Computed values

Formula; Space group; Case; Method; Remark; Result
2H-MoTe2; #194; Co incorporated on the Mo sublattice (Co_Mo), optimal growth conditions for doping, Co at 0 eV and Mo at -0.3 eV on a chemical-potential scale where the pure elements are 0; r2SCAN+rVV10 with HSE06 band edges; "the defect may not keep this charge in a larger cell; not checked against measurements"; defect formation energy of the +2 charge state for E_F at the valence band edge 1.61 eV
paratellurite (TeO2); -; Gd incorporated on the Te sublattice (Gd_Te), optimal growth conditions for doping, Gd at -8.8 eV and Te at -0.97 eV on a chemical-potential scale where the pure elements are 0; r2SCAN with HSE06 band edges; "not converged with the cell's size; the guest's 4f shell is frozen; not checked against measurements"; "defect formation energy of the +2 charge state for E_F at the valence band edge 0.23 eV; defect formation energy of the +1 charge state for E_F at the valence band edge 1.01 eV; defect formation energy of the -1 charge state for E_F at the valence band edge 3.01 eV; E_form (E_F at midgap) 0.93 eV"
monoclinic HfO2; #14; P incorporated on the O sublattice (P_O), 4e Wyckoff site, 3 Hf + 1 O neighbours, mean distance 2.19 Å, most favourable growth conditions, Δμ_P = -0.16 eV and Δμ_O = -4.35 eV relative to the elemental phases; r2SCAN with HSE06 band edges; not checked against measurements; defect formation energy of the -2 charge state for E_F at the valence band edge 13.48 eV
monoclinic Al7BN8; #8; Li incorporated on the Al sublattice (Li_Al), ordered alloy, Wyckoff 4b, NN: 4 N, d_avg = 1.90 Å, growth limit of lowest defect formation energy, Δμ(Li) = -0.66 eV, Δμ(Al) = -2.23 eV vs. elements; r2SCAN with HSE06 band edges; "a lower state may be missing; the host itself is unstable; the chemical potentials are unsure; an unsure finite-size correction; not checked against measurements"; defect formation energy of the +4 charge state for E_F at the valence band edge 1.16 eV
ordered Hf0.5Zr0.5O2; #4; Pd incorporated on the Hf sublattice (Pd_Hf), ordered structure, atoms exchanged with the bulk elements; HSE06; "a hybrid suits this metal reservoir poorly; not checked against measurements"; "defect formation energy of the -2 charge state for E_F at the valence band edge 15.93 eV; defect formation energy of the -3 charge state for E_F at the valence band edge 19.71 eV; defect formation energy of the -4 charge state for E_F at the valence band edge 24.09 eV"
bixbyite La2O3; -; F interstitial (F_i), chemical potentials referenced to the elemental phases; HSE06; "a lower state may be missing; the guest may have taken a host atom's site; not checked against measurements"; defect formation energy of the +1 charge state for E_F at the valence band edge -3.85 eV
C-type Y2O3; -; Ni interstitial (Ni_i), chemical potentials referenced to the elemental phases; HSE06; "a lower state may be missing; a hybrid suits this metal reservoir poorly; not checked against measurements"; "defect formation energy of the -1 charge state for E_F at the valence band edge 8.10 eV; defect formation energy of the -2 charge state for E_F at the valence band edge 13.67 eV"
B-Nb2O5; -; Cu incorporated on the Nb sublattice (Cu_Nb), optimal growth conditions for doping, Cu at -0.47 eV and Nb at -7.36 eV on a chemical-potential scale where the pure elements are 0; r2SCAN with HSE06 band edges; not checked against measurements; "defect formation energy of the +3 charge state for E_F at the valence band edge 0.73 eV; defect formation energy of the +2 charge state for E_F at the valence band edge 1.67 eV; defect formation energy of the +1 charge state for E_F at the valence band edge 2.57 eV; defect formation energy of the 0 charge state for E_F at the valence band edge 4.21 eV; defect formation energy of the -1 charge state for E_F at the valence band edge 6.17 eV; defect formation energy of the -2 charge state for E_F at the valence band edge 7.25 eV"
AlSb; -; Li incorporated on the Al sublattice (Li_Al), optimal growth conditions for doping, Li at -1.01 eV and Al at -0.48 eV on a chemical-potential scale where the pure elements are 0; r2SCAN+rVV10 with HSE06 band edges; not checked against measurements; "defect formation energy of the -1 charge state for E_F at the valence band edge 2.22 eV; defect formation energy of the -2 charge state for E_F at the valence band edge 2.85 eV; E_form (E_F at midgap) 1.09 eV"
zircon (ZrSiO4); -; Be incorporated on the Zr sublattice (Be_Zr), optimal growth conditions for doping, Be at -4.91 eV and Zr at -9.29 eV on a chemical-potential scale where the pure elements are 0; r2SCAN with HSE06 band edges + a polaron self-interaction correction; not checked against measurements; defect formation energy of the -1 charge state for E_F at the valence band edge 7.37 eV
rhombohedral BaTiO3; -; Mg interstitial (Mg_i), at the chemical-potential limit giving the lowest formation energy, Δμ(Mg) = -0.54 eV (elemental reference); r2SCAN with HSE06 band edges; "a lower state may be missing; not checked against measurements"; "defect formation energy of the +2 charge state for E_F at the valence band edge -3.43 eV; E_form (E_F at midgap) 0.53 eV"
GaAl7N8; Cm; Nb on Ga's site, an ordered alloy, in the growth that favours it most, with chemical potentials relative to the elements of -1.36 eV for Nb and -0.01 eV for Ga; r2SCAN with HSE06 band edges; "an unsure finite-size correction; not checked against measurements"; defect formation energy of the -3 charge state for E_F at the valence band edge 19.93 eV
zinc-blende GaP; F-43m; Se on P's site, in the growth that favours it most, with chemical potentials relative to the elements of -1.38 eV for Se and -1.05 eV for P; r2SCAN with HSE06 band edges + a hydrogenic model with r2SCAN's band mass; not checked against measurements; defect formation energy of the 0 charge state for E_F at the valence band edge 1.60 eV
tetragonal ordered In0.5Al0.5P; #115; Ce incorporated on the In sublattice (Ce_In), optimal growth conditions for doping, Ce at -3.47 eV and In at -0.66 eV on a chemical-potential scale where the pure elements are 0; r2SCAN with HSE06 band edges; "the defect may not keep this charge in a larger cell; not checked against measurements"; defect formation energy of the -1 charge state for E_F at the valence band edge 4.83 eV
cubic ordered Ga0.875Al0.125As; #216; Ba incorporated on the Ga sublattice (Ba_Ga), ordered alloy, site 24g, 4 × As at ⟨d⟩ = 2.46 Å, defect-favouring growth conditions, Δμ(Ba) = -2.64 eV and Δμ(Ga) = -0.75 eV vs. the elements; r2SCAN with HSE06 band edges; "not converged with the cell's size; not checked against measurements"; "defect formation energy of the +1 charge state for E_F at the valence band edge 2.91 eV; defect formation energy of the 0 charge state for E_F at the valence band edge 3.37 eV; defect formation energy of the -1 charge state for E_F at the valence band edge 4.11 eV; E_form (E_F at midgap) 3.36 eV"
orthorhombic Si2CN4; #41; Br incorporated on the N sublattice (Br_N), site 8b (1 × C at mean 1.21 Å), chemical potentials Δμ(Br) = -1.08 eV and Δμ(N) = 0 eV referenced to the elements; r2SCAN with HSE06 band edges; "the host itself is unstable; the chemical potentials are unsure; not converged with the cell's size; not checked against measurements"; "defect formation energy of the +2 charge state for E_F at the valence band edge 2.09 eV; defect formation energy of the +1 charge state for E_F at the valence band edge 2.69 eV; defect formation energy of the 0 charge state for E_F at the valence band edge 3.22 eV; E_form (E_F at midgap) 3.22 eV"
zinc-blende InP; F-43m; interstitial N, in the growth that favours it most, with chemical potentials relative to the elements of -1.03 eV for N; r2SCAN+rVV10 with HSE06 band edges; "a lower state may be missing; not checked against measurements"; "defect formation energy of the +2 charge state for E_F at the valence band edge 2.93 eV; defect formation energy of the -1 charge state for E_F at the valence band edge 4.99 eV"
cubic ordered Mg0.75Cd0.25Te; #215; Li interstitial (Li_i), ordered alloy, at the chemical-potential limit that minimizes the defect formation energy, μ_Li = -1.25 eV referenced to the element; r2SCAN+rVV10 with HSE06 band edges; "a lower state may be missing; not checked against measurements"; "defect formation energy of the +1 charge state for E_F at the valence band edge -1.17 eV; E_form (E_F at midgap) 0.21 eV"
CdTe; -; Bi incorporated on the Te sublattice (Bi_Te), optimal growth conditions for doping, Bi at 0 eV and Te at -1.03 eV on a chemical-potential scale where the pure elements are 0; r2SCAN+rVV10 with HSE06 band edges; not checked against measurements; "defect formation energy of the +1 charge state for E_F at the valence band edge 0.94 eV; defect formation energy of the -1 charge state for E_F at the valence band edge 1.80 eV; E_form (E_F at midgap) 1.01 eV"
stibnite (Sb2S3); -; Mg incorporated on the Sb sublattice (Mg_Sb), Wyckoff position 4c, coordinated by 6 S at an average distance of 2.84 Å, most favourable growth conditions, Δμ_Mg = -3.38 eV and Δμ_Sb = -0.77 eV relative to the elemental phases; r2SCAN+rVV10 with HSE06 band edges; not checked against measurements; "defect formation energy of the +1 charge state for E_F at the valence band edge 0.43 eV; defect formation energy of the -1 charge state for E_F at the valence band edge 1.42 eV; E_form (E_F at midgap) 0.51 eV"
CdI2-type HfS2; -; Pb incorporated on the Hf sublattice (Pb_Hf), optimal growth conditions for doping, Pb at -1.27 eV and Hf at -5.1 eV on a chemical-potential scale where the pure elements are 0; r2SCAN+rVV10 with HSE06 band edges; "a lower state may be missing; not checked against measurements"; "defect formation energy of the +1 charge state for E_F at the valence band edge 2.65 eV; defect formation energy of the 0 charge state for E_F at the valence band edge 1.93 eV"
zinc-blende CdS; F-43m; interstitial Ru, in the growth that favours it most, with chemical potentials relative to the elements of 0 eV for Ru; r2SCAN with HSE06 band edges; "a lower state may be missing; not checked against measurements"; defect formation energy of the -1 charge state for E_F at the valence band edge 6.77 eV
cubic ordered Ga0.75Al0.25P; #215; Bi incorporated on the Ga sublattice (Bi_Ga), ordered alloy, under the most favorable growth conditions for the defect, Δμ_Bi = 0 eV and Δμ_Ga = -1.05 eV relative to the elemental phases; r2SCAN with HSE06 band edges; not checked against measurements; "defect formation energy of the +2 charge state for E_F at the valence band edge 0.47 eV; defect formation energy of the +1 charge state for E_F at the valence band edge 0.94 eV; defect formation energy of the 0 charge state for E_F at the valence band edge 2.02 eV; E_form (E_F at midgap) 2.02 eV"
Al2SbAs; P-4m2; F on As's site, an ordered alloy, in the growth that favours it most, with chemical potentials relative to the elements of -5.22 eV for F and -1.22 eV for As; r2SCAN+rVV10 with HSE06 band edges; not checked against measurements; "defect formation energy of the +2 charge state for E_F at the valence band edge 1.79 eV; defect formation energy of the +1 charge state for E_F at the valence band edge 2.32 eV; defect formation energy of the 0 charge state for E_F at the valence band edge 2.50 eV; E_form (E_F at midgap) 2.50 eV"
triclinic ordered GeSe0.75S0.25; #2; I incorporated on the S sublattice (I_S), ordered alloy, under the most favorable growth conditions for the defect, Δμ_I = -1.06 eV and Δμ_S = -0.6 eV relative to the elemental phases; r2SCAN+rVV10 with HSE06 band edges + a hydrogenic model with r2SCAN's band mass; "not converged with the cell's size; not checked against measurements"; defect formation energy of the 0 charge state for E_F at the valence band edge 2.27 eV
Aurivillius-phase SrBi2Ta2O9; #36; N incorporated on the O sublattice (N_O), Wyckoff 8b site with 1 Ta neighbours, mean distance 1.89 Å, under the most favourable growth conditions, Δμ_N = -1.03 eV and Δμ_O = -2.25 eV relative to the elemental phases; r2SCAN with HSE06 band edges; "an unsure finite-size correction; not checked against measurements"; defect formation energy of the +5 charge state for E_F at the valence band edge -6.16 eV
cubic Sc2O3; #206; Mo interstitial (Mo_i), chemical potentials referenced to the elemental phases; HSE06; "a lower state may be missing; an unsure finite-size correction; a hybrid suits this metal reservoir poorly; not checked against measurements"; defect formation energy of the +6 charge state for E_F at the valence band edge -8.81 eV
WO3; P21/c; interstitial Ni, in the growth that favours it most, with chemical potentials relative to the elements of -0.46 eV for Ni; r2SCAN with HSE06 band edges; "a lower state may be missing; not checked against measurements"; "defect formation energy of the +4 charge state for E_F at the valence band edge -6.76 eV; defect formation energy of the +3 charge state for E_F at the valence band edge -6.02 eV; defect formation energy of the +2 charge state for E_F at the valence band edge -4.52 eV; E_form (E_F at midgap) -1.42 eV"
α-AlF3; #167; Mn interstitial (Mn_i), chemical potentials referenced to the elemental phases; HSE06; "a lower state may be missing; the guest may have taken a host atom's site; a hybrid suits this metal reservoir poorly; not checked against measurements"; "defect formation energy of the +4 charge state for E_F at the valence band edge -11.15 eV; defect formation energy of the +3 charge state for E_F at the valence band edge -11.03 eV; defect formation energy of the -1 charge state for E_F at the valence band edge 14.80 eV"
rhombohedral MoS2; -; Pd incorporated on the Mo sublattice (Pd_Mo), optimal growth conditions for doping, Pd at -0.85 eV and Mo at -2.79 eV on a chemical-potential scale where the pure elements are 0; r2SCAN+rVV10 with HSE06 band edges; not checked against measurements; "defect formation energy of the +1 charge state for E_F at the valence band edge 3.11 eV; defect formation energy of the 0 charge state for E_F at the valence band edge 3.24 eV"
zinc-blende BP; -; Au interstitial (Au_i), at the chemical-potential limit giving the lowest formation energy, Δμ(Au) = 0 eV (elemental reference); r2SCAN with HSE06 band edges; "a lower state may be missing; not checked against measurements"; "defect formation energy of the +1 charge state for E_F at the valence band edge 7.85 eV; defect formation energy of the 0 charge state for E_F at the valence band edge 9.29 eV; E_form (E_F at midgap) 8.83 eV"
In3AlAs4; P-43m; Pd on Al's site, an ordered alloy, in the growth that favours it most, with chemical potentials relative to the elements of -0.78 eV for Pd and -1.06 eV for Al; r2SCAN+rVV10 with HSE06 band edges; not checked against measurements; "defect formation energy of the +2 charge state for E_F at the valence band edge 1.92 eV; defect formation energy of the +1 charge state for E_F at the valence band edge 1.96 eV; defect formation energy of the 0 charge state for E_F at the valence band edge 2.28 eV; defect formation energy of the -1 charge state for E_F at the valence band edge 2.95 eV; defect formation energy of the -2 charge state for E_F at the valence band edge 4.09 eV; defect formation energy of the -3 charge state for E_F at the valence band edge 5.58 eV"